* Sc4AsS3 [#139]: r2SCAN+rVV10 formation energy -2.03 eV atom⁻¹
* Sr2(CN2)Cl2 [#12]: diffusion Monte Carlo on cohesion (with LDA's fixed nodes, against r2SCAN) DMC correction to E_coh -0.03 eV atom⁻¹
* MnCr2O8 [#147]: r2SCAN+rVV10 atomic volume 12.9 Å^3/atom
* SrFe2O4 [P21/c]: r2SCAN+U theoretical E_g (direct) 3.45 eV
* AgCuIn2Sn2S8 [#44]: r2SCAN meta-GGA shear elastic modulus 28 GPa, elastic modulus 75 GPa
* ScRh2Si2 [#139]: r2SCAN meta-GGA formation energy -1.09 eV atom⁻¹
* Ti5Sn [#65]: r2SCAN meta-GGA largest atom-resolved magnetic moment 0.98 μ_B, magnetization 0.00 T, abs(P(E_F)) 0.00 %, lowest energy among non-FM spin configurations, referenced to FM -40 meV per magnetic atom
* ScO2 [#12]: HSE06, on r2SCAN+rVV10's cells rate of change of the HSE06 band gap with pressure 11.8 meV per GPa, dE_g/d(ln V) (HSE06) -2.29 eV
* Ca2BiInO6 [#146]: r2SCAN meta-GGA calculated density 6.09 g/cc, energy above the convex hull of competing phases 20 meV atom⁻¹, energy of cohesion 4.74 eV atom⁻¹
* Ti2VO5 [#15]: HSE06 hybrid DFT modulus of elasticity (HSE06) 225 GPa, shear modulus (HSE06) 87 GPa, HSE06 bulk modulus 188 GPa, ratio of Young's modulus to density 50.7 GPa cm³/g
* PtVO4 [#109]: r2SCAN meta-GGA calculated density 8.30 g/cc, energy above the convex hull of competing phases 37 meV atom⁻¹, energy of cohesion 5.27 eV atom⁻¹
* LuPdZn [#189]: r2SCAN meta-GGA calculated density 10.35 g/cc, energy above the convex hull of competing phases 15 meV atom⁻¹, energy of cohesion 4.05 eV atom⁻¹, D(E_F) 0.66 per eV per atom
* thortveitite-type Mn2V2O7, transition: either: HSE06 fit to orders, Monte Carlo T_ord (fit to magnetic orders in HSE06) 28 K
* LiV3O3F7 [#1]: the RPA on the spins' coupling (on r2SCAN+U's orbitals) (remark: too small to rank the orders) RPA ferromagnetic stabilization energy -5 meV per magnetic atom
* Sb [I-43m]: r2SCAN+rVV10 net magnetic moment μ 0.00 μB/atom
* NiAs-type IrSb: r2SCAN meta-GGA compression modulus 178 GPa
* KSn3As3 [#62]: r2SCAN+rVV10 shear elastic modulus 17 GPa, elastic modulus 41 GPa
* AlGeSe3 [#162]: rev-vdW-DF2 net magnetic moment μ 0.00 μB/atom
* Ti5MoN6 [C2/m]: r2SCAN meta-GGA atomic volume 9.6 Å^3/atom
* Li6MgH8 [Fm-3m]: r2SCAN meta-GGA theoretical E_g (direct) 4.33 eV
* zircon-type PrCrO4: r2SCAN linear response magnon bandwidth from linear-response theory 22 meV, paramagnetic Curie temperature θ_p from linear-response theory -47 K, spin-wave velocity (linear response) 9.8 km/s, linear-response MFA antiferromagnetic transition temperature T_N 42 K
* CdZn2O3 [#9]: HSE06 hybrid DFT formation energy -1.34 eV atom⁻¹
* MnP4O12 [#60]: r2SCAN+U theoretical E_g (direct) 1.96 eV
* Li3P11 [#146]: HSE06 hybrid DFT theoretical E_g (direct) 2.63 eV